formula, system, method, remark, "vertical defect level above the valence band edge of amorphous InGaZn₄O₇, charge state 0 to +1 [eV]", "reorganization energy in the final charge state, q = 0 → +1 [eV]", "offset ΔQ of the potential energy minima in the configuration coordinate diagram, +1/0 [amu^½ Å]"
N on O's site near the interface of amorphous HfO2 on amorphous InGaZn4O7, "0.2 Å into the amorphous InGaZn4O7 from interface 2, at a site bonded to 2 Hf + 1 Zn", hybrid DFT (HSE06), one site in one model; one charge is only metastable; the glass itself may hold the carrier; this method missed its lab check; includes rebonding, 0.33, 2.18, 8.1